{"formula": "chlorine-on-oxygen substitutional defect in InGaZnO4 (amorphous, low density, 5.24 g/cm³)", "case": "mean over sites", "xc": "HISS", "remark": "a learned potential made the glass; not checked against measurements; some of its traps are shallow in r2SCAN, and may ionise in a larger cell", "E_CBM - E(-1/+1) [eV]": -0.24}